r2SCAN+rVV10 predicts that hexagonal Tb10In3Sb3 in #189 has a ρ_calc of 8.46 g/cc, an energy above the convex hull of competing phases of -6 meV/atom and a total DOS at the Fermi energy of 0.52 per eV per atom.
DFT-r2SCAN gives hexagonal Zr3Ti2Si3 in #193 a ρ_calc of 5.37 g/cc, an energy above the convex hull of competing phases of -4 meV/atom, an atomisation energy per atom of 5.95 eV/atom and a total DOS at the Fermi energy of 0.40 per eV per atom.
DFT-r2SCAN predicts that triclinic tristrontium aluminate in #1 has a ρ_calc of 4.02 g/cc, an energy above the convex hull of competing phases of 27 meV/atom and an atomisation energy per atom of 5.88 eV/atom.
r2SCAN+rVV10 predicts that orthorhombic SrAuIn in #62 has a ρ_calc of 8.58 g/cc, an energy above the convex hull of competing phases of -35 meV/atom, an atomisation energy per atom of 3.54 eV/atom and a total DOS at the Fermi energy of 0.37 per eV per atom.
r2SCAN+rVV10 gives rock-salt lanthanum arsenide a ρ_calc of 6.03 g/cc, an atomisation energy per atom of 5.48 eV/atom and a total DOS at the Fermi energy of 0.02 per eV per atom. Experiment gives it a cohesive energy of 1039 kJ/mol (heats of formation).
r2SCAN+rVV10 predicts that rock-salt scandium nitride (without spin polarization) has a ρ_calc of 4.33 g/cc and an atomisation energy per atom of 6.75 eV/atom. Experiment gives ScN (B1, Fm-3m) a density of 4.21 g/cm³. Experiment gives ScN (rock-salt, Fm-3m) a cohesive energy of 6.7 eV per atom.
DFT-r2SCAN gives tetragonal NiZn3 in #139 a ρ_calc of 8.42 g/cc, an energy above the convex hull of competing phases of 33 meV/atom, an atomisation energy per atom of 2.44 eV/atom and a total DOS at the Fermi energy of 0.26 per eV per atom.
DFT-r2SCAN gives tetragonal VNi2Pt in #139 a ρ_calc of 12.32 g/cc, an atomisation energy per atom of 5.25 eV/atom and a total DOS at the Fermi energy of 0.659 per eV per atom.
DFT-r2SCAN gives hexagonal Y3Rh2In3 in #189 a ρ_calc of 7.45 g/cc, an energy above the convex hull of competing phases of 42 meV/atom, an atomisation energy per atom of 4.57 eV/atom and a total DOS at the Fermi energy of 0.55 per eV per atom.
r2SCAN+rVV10 predicts that PtSiSb in Pbca has a ρ_calc of 9.86 g/cc, an energy above the convex hull of competing phases of -24 meV/atom and an atomisation energy per atom of 5.07 eV/atom.
DFT-r2SCAN predicts that monoclinic Be31CrO32 in #8 has a ρ_calc of 3.00 g/cc, an energy above the convex hull of competing phases of 66 meV/atom and an atomisation energy per atom of 6.20 eV/atom.
DFT-r2SCAN gives NaTh4Se5 in I4/mmm a ρ_calc of 8.60 g/cc, an energy above the convex hull of competing phases of 16 meV/atom, an atomisation energy per atom of 5.47 eV/atom and a total DOS at the Fermi energy of 0.49 per eV per atom.
r2SCAN+rVV10 gives AgGe7Te16 in I-4 a ρ_calc of 5.78 g/cc, an energy above the convex hull of competing phases of 74 meV/atom, an atomisation energy per atom of 2.96 eV/atom and a total DOS at the Fermi energy of 0.37 per eV per atom.
r2SCAN+U predicts that Cu2O in Pn-3m has a ρ_calc of 6.12 g/cc and an energy above the convex hull of competing phases of -25 meV/atom. In experiments on it, the density is 6 g/cm³ (cubic, 298 K).
r2SCAN+rVV10 gives hexagonal RbHgSb in #194 a ρ_calc of 6.26 g/cc, an energy above the convex hull of competing phases of -67 meV/atom, an atomisation energy per atom of 1.91 eV/atom and a total DOS at the Fermi energy of 0.03 per eV per atom.
DFT-r2SCAN gives orthorhombic MgZn2O3 in #36 a ρ_calc of 4.76 g/cc, an energy above the convex hull of competing phases of 33 meV/atom and an atomisation energy per atom of 4.24 eV/atom.